{"compound": "Sr₂CaGa", "space_group": "P4/mmm, no. 123", "method": "r2SCAN", "bulk modulus K [GPa]": 20}
{"compound": "CaCu₃Al₂", "space_group": "P6/mmm, no. 191", "method": "r2SCAN", "absolute value of the nuclear quadrupole coupling constant of copper [MHz]": 5.62, "maximum copper nuclear quadrupole resonance (NQR) frequency [MHz]": 3.02, "principal component of the electric field gradient at the aluminum site [×10²¹ V/m²]": -2.24, "Al quadrupolar asymmetry parameter ηQ": 0.00, "absolute value of the nuclear quadrupole coupling constant of aluminum [MHz]": 7.95, "maximum aluminum nuclear quadrupole resonance (NQR) frequency [MHz]": 2.39}
{"compound": "V3O5F", "space_group": "P-1", "method": "r²SCAN+U", "calculated min. direct gap [eV]": 0.17}
{"compound": "V₅W₄Pd", "space_group": "P4/mmm, no. 123", "method": "r2SCAN", "average net Bader charge per V atom [e]": 0.80, "average net Bader charge per W atom [e]": -0.73, "average net Bader charge per Pd atom [e]": -1.09}